Calculated properties

AlW2Si3 (P4mm), Sn_{Si} center (next to 4 Al, 1 Si and 5 W), 1 out of 12 by DFT (PBE) -> a-axis length 3.258 Å, c 8.190 Å, ⟨d⟩ from the doped site to its 10 NNs 2.773 Å, relative variation of the volume per atom 2.647 %